r²SCAN gives Cu at the Σ11 (113)[1-10] symmetric tilt grain boundary in fcc Ir (substituting for Ir, 2.72 solute atoms per nm²) a minimum Cu-Ir distance of 2.54 Å, a Bader charge of the Cu solute of 0.37 e and a dilation normal to the GB plane relative to the clean GB of -0.04 Å.